{"formula": "half-Heusler TiPtGe", "sg": "F-43m", "case": "Te substituting for Ge, 25% Te", "xc": "LDA", "remark": "doubtful: the moment doesn't fit the electron count, so bands are partly filled on this k-mesh", "calculated largest gap near EF [eV]": 0.612, "calculated HOMO-LUMO gap [eV]": 0.000}
{"formula": "(100)-oriented Pt5Sn surface", "sg": "C2/m, #12", "case": "film thickness 4.2 Å", "xc": "PBEsol", "electron work function [eV]": 5.22}